DFT results

Calculations on Cu$_{2}$HgSe$_{3}$ in No. 9 with r²SCAN+rVV10 yield a G of 12 GPa and a Young's modulus of 33 GPa.
With r²SCAN+U, we obtain for dicobalt diphosphate in No. 14 a G of 56 GPa and a Young's modulus of 144 GPa.
With r2SCAN, we obtain for Sc$_{3}$SeS$_{2}$ in No. 71 a G of 55 GPa and a Young's modulus of 139 GPa.
With r2SCAN, we obtain for V3MoO6 in R32 a G of 61 GPa and a Young's modulus of 168 GPa.
With r²SCAN+rVV10, we obtain for Y$_{2}$ZrPd$_{3}$Al$_{3}$ in No. 38 a G of 39 GPa and a Young's modulus of 106 GPa.
With r2SCAN, we obtain for Y2S3 in Fddd a G of 32 GPa and a Young's modulus of 81 GPa.
Calculations on NbSeBr$_{3}$ in No. 13 with r²SCAN+rVV10 yield a G of 6 GPa and a Young's modulus of 17 GPa.
With r2SCAN, we obtain for HoCoNi in No. 74 a G of 38 GPa and a Young's modulus of 104 GPa.
Calculations on B2 NiGa in Pm-3m with PBEsol yield a G of 49 GPa and a Young's modulus of 135 GPa.
Calculations on Cu$_{6}$PbSn in No. 25 with r2SCAN yield a G of 37 GPa and a Young's modulus of 100 GPa.
With r2SCAN, we obtain for Sr$_{6}$Ge$_{5}$N$_{2}$ in No. 59 a G of 34 GPa and a Young's modulus of 83 GPa.
Calculations on PbGeS$_{2}$ in No. 31 with r²SCAN+rVV10 yield a G of 23 GPa and a Young's modulus of 56 GPa.
Calculations on Sc$_{17}$OsMo$_{3}$O$_{36}$ in No. 1 with r2SCAN yield a G of 78 GPa and a Young's modulus of 204 GPa.
Calculations on quaternary Heusler MnCoRhSn with r2SCAN yield a G of 75 GPa and a Young's modulus of 196 GPa.
Calculations on KZnScS$_{3}$ in No. 63 with r2SCAN yield a G of 20 GPa and a Young's modulus of 50 GPa.
Calculations on Ag$_{16}$Hg$_{7}$NiSn$_{8}$Se$_{8}$S$_{24}$ in No. 8 with r²SCAN+rVV10 yield a G of 13 GPa and a Young's modulus of 35 GPa.